First-principles data

Task: estimate the LDA result for BaZrO3 (perovskite, 8 f.u.) with Al-for-Zr substitution (×1) and interstitial H (×1) (minimum-energy configuration among those sampled, fully optimized, P1 symmetry, a ≤ b ≤ c in pseudocubic notation) (remark: not checked against measurements; functionals disagree on whether it's polar; the cell is polar, so this may be a frozen ferroelectric's response; includes local shifts around the defects).
Answer: P_ionic from formal oxidation states 1.5 μC/cm2

Task: estimate the LDA result for perovskite BaTiO3 with 4 K for Ba and 4 Ta for Ti per 8 formula units (unstressed Cc phase, one quasi-random configuration, a ≤ b ≤ c in the pseudocubic frame) (remark: not checked against measurements; the cell is polar, so this may be a frozen ferroelectric's response; includes local shifts around the defects).
Answer: P_ionic from formal oxidation states 10.2 μC/cm2